Calculated properties

r2SCAN+rVV10 predicts that monoclinic Bi5 Cu1 S8 (C2) has a crystallographic density D_x of 6.69 g/cm3, an energy relative to the most stable decomposition products of 10 meV atom⁻¹ and a cohesive energy of 3.38 eV per atom. r2SCAN+rVV10 gives monoclinic Bi3 In1 Te4 (Pm) a crystallographic density D_x of 7.67 g/cm3, an energy relative to the most stable decomposition products of 29 meV atom⁻¹, a cohesive energy of 2.79 eV per atom and a DOS at E_F of 0.15 per eV per atom. rev-vdW-DF2 predicts that InAsTe3 (R3m) has a crystallographic density D_x of 6.45 g/cm3 and an energy relative to the most stable decomposition products of 21 meV atom⁻¹. r²SCAN gives Ni (no spin) a crystallographic density D_x of 9.38 g/cm3, a cohesive energy of 4.53 eV per atom and a DOS at E_F of 3.422 per eV per atom. Measurements on Ni (Fm-3m) find a cohesive energy of 4.44 eV per atom (extrapolated to 0 K). Measurements on Ni (fcc, Fm-3m) find a density of 8.91 g/cm³ (298 K). r²SCAN predicts that tetragonal As4 Be1 Ge2 Zn1 (I-4) has a crystallographic density D_x of 5.10 g/cm3, an energy relative to the most stable decomposition products of 9 meV atom⁻¹ and a cohesive energy of 3.29 eV per atom. r2SCAN+D4 predicts that monoclinic C6H2F4 (P21/c) has a crystallographic density D_x of 1.90 g/cm3 and an energy relative to the most stable decomposition products of 319 meV atom⁻¹. r2SCAN+rVV10 predicts that tetragonal Hf1 Si1 Te1 (P4/nmm) has a crystallographic density D_x of 8.35 g/cm3, an energy relative to the most stable decomposition products of -23 meV atom⁻¹, a cohesive energy of 5.48 eV per atom and a DOS at E_F of 0.21 per eV per atom. Experiment gives it a density of 8.47 g/cm³ (calculated from lattice parameters). r²SCAN gives trigonal Ag1 Ca1 F6 La1 (P3) a crystallographic density D_x of 5.38 g/cm3, an energy relative to the most stable decomposition products of 15 meV atom⁻¹ and a cohesive energy of 5.23 eV per atom. r²SCAN predicts that β-Ge3N4 (P63/m) has a crystallographic density D_x of 5.27 g/cm3, an energy relative to the most stable decomposition products of -155 meV atom⁻¹ and a cohesive energy of 4.56 eV per atom. Experiment gives Ge3N4 (phase not stated) a density of 5.2 g/cm³. r²SCAN predicts that NiAs-type ScTe has a crystallographic density D_x of 5.58 g/cm3, an energy relative to the most stable decomposition products of -12 meV atom⁻¹, a cohesive energy of 4.49 eV per atom and a DOS at E_F of 0.69 per eV per atom. As measured, it has a density of 5.65 g/cm³ (hexagonal, 298 K). r²SCAN gives hexagonal As2 Cr1 Zr1 (P63mc) a crystallographic density D_x of 6.55 g/cm3, an energy relative to the most stable decomposition products of 50 meV atom⁻¹, a cohesive energy of 4.54 eV per atom and a DOS at E_F of 0.30 per eV per atom. r2SCAN+rVV10 gives tetragonal Ba4 K1 O5 (I4/m) a crystallographic density D_x of 5.43 g/cm3, an energy relative to the most stable decomposition products of 55 meV atom⁻¹, a cohesive energy of 4.86 eV per atom and a DOS at E_F of 0.74 per eV per atom. r²SCAN predicts that orthorhombic BeSiN2 (Pna21) has a crystallographic density D_x of 3.24 g/cm3, an energy relative to the most stable decomposition products of -143 meV atom⁻¹ and a cohesive energy of 5.91 eV per atom. Measurements on it find a density of 3.24 g/cm³ (298 K, X-ray). r²SCAN gives cubic Sb1 Sn1 Ti6 (Pm-3) a crystallographic density D_x of 6.06 g/cm3, an energy relative to the most stable decomposition products of 4 meV atom⁻¹, a cohesive energy of 4.63 eV per atom and a DOS at E_F of 1.01 per eV per atom. r²SCAN gives tetragonal Nb3 Si1 (I-4) a crystallographic density D_x of 7.47 g/cm3, an energy relative to the most stable decomposition products of 46 meV atom⁻¹, a cohesive energy of 6.42 eV per atom and a DOS at E_F of 0.69 per eV per atom. Experiment gives Nb3 Si1 (Ni3P type) a density of 7.3 g/cm³. r2SCAN+rVV10 predicts that NdMo6Se8 (R-3) has a crystallographic density D_x of 7.25 g/cm3, an energy relative to the most stable decomposition products of -1 meV atom⁻¹ and a DOS at E_F of 0.51 per eV per atom. r²SCAN gives trigonal Al6 Cu1 Ru5 (P-3m1) a crystallographic density D_x of 7.68 g/cm3, an energy relative to the most stable decomposition products of 13 meV atom⁻¹, a cohesive energy of 5.44 eV per atom and a DOS at E_F of 0.39 per eV per atom. r²SCAN gives tetragonal C1 N1 Zr4 (I41md) a crystallographic density D_x of 6.49 g/cm3, an energy relative to the most stable decomposition products of 32 meV atom⁻¹, a cohesive energy of 6.89 eV per atom and a DOS at E_F of 0.62 per eV per atom. r2SCAN+rVV10 predicts that tetragonal Cd2 In1 Pd5 (I4/mmm) has a crystallographic density D_x of 11.18 g/cm3, an energy relative to the most stable decomposition products of 12 meV atom⁻¹, a cohesive energy of 3.92 eV per atom and a DOS at E_F of 0.30 per eV per atom. rev-vdW-DF2 predicts that tetragonal Hg1 Zr1 (P4/mmm) has a crystallographic density D_x of 11.54 g/cm3, an energy relative to the most stable decomposition products of -53 meV atom⁻¹ and a DOS at E_F of 1.03 per eV per atom. r2SCAN+rVV10 predicts that tetragonal Ca1 O2 Y2 (I4/mmm) has a crystallographic density D_x of 3.19 g/cm3, an energy relative to the most stable decomposition products of 85 meV atom⁻¹, a cohesive energy of 5.85 eV per atom and a DOS at E_F of 0.57 per eV per atom. r²SCAN predicts that hexagonal B2 Cr1 Ir2 Ti1 (P-62m) has a crystallographic density D_x of 12.41 g/cm3, an energy relative to the most stable decomposition products of 46 meV atom⁻¹, a cohesive energy of 6.46 eV per atom and a DOS at E_F of 0.31 per eV per atom. r2SCAN+rVV10 gives orthorhombic P1 Pr1 S1 (Pnma) a crystallographic density D_x of 5.05 g/cm3 and an energy relative to the most stable decomposition products of -70 meV atom⁻¹. r²SCAN gives cubic Au13 Li3 (Im-3m) a crystallographic density D_x of 16.07 g/cm3, an energy relative to the most stable decomposition products of 3 meV atom⁻¹, a cohesive energy of 3.32 eV per atom and a DOS at E_F of 0.31 per eV per atom.